crystal  symmetry  method  formation energy [eV/atom]
BaMgAsF  P4/nmm  rev-vdW-DF2  -2.11